Calculated properties

According to r²SCAN, Y2Au on an AlN (10-10) substrate has an interface energy of 0.59 J/m².

At the r²SCAN level, LaGe on a c-BN (001) substrate shows an interface energy of 2.68 J/m².

According to r²SCAN, MgPd on a c-BN (110) substrate has an interface energy of 3.43 J/m².

According to r²SCAN, ZrZn2 on AlN(0001) has an interface energy of 0.89 J/m².